Calculated properties

Task: estimate the r2SCAN on HSE06 geometries result for a substitutional Hf impurity at the La site paired with a substitutional Zr impurity at the La site (Hf_La–Zr_La) in A-type lanthanum(III) oxide (charge +1, spin 1/2, about Cs symmetry, nucleus: La with 7 O at 2.36 to 2.79 Å, 6.49 Å from the atom with the most spin, mean of 2 alike) (remark: this charge is never the stable one; the isotropic part lacks core polarization).
Answer: ¹³⁹La Fermi contact hyperfine coupling 13.9 MHz and lanthanum-139 axial hyperfine parameter b (with A∥ = a + 2b) -0.29 MHz